Computed values

Crystal	Symmetry	Case	Method	Remark	Result
O_N at the 180° domain wall parallel to (101̄0) in hexagonal wurtzite AlN	-	the zigzag inversion boundary IDB*, at -2% biaxial strain across the polar axis, charge +1, one defect per 92 Å² of wall	r2SCAN+rVV10	not checked against measurements; uncorrected for its images' field, which can attract the wall	defect-to-DW binding energy (positive means attraction) 0.155 eV; absolute value of the defect energy difference between the two domains 0.000 eV
W	Im3̄m	randomly located oxygen interstitial defects (O_i), 6.0 per 100 lattice sites	PBEsol	-	electronic density of states at the Fermi energy, N(E_F) 0.47 states/(eV atom)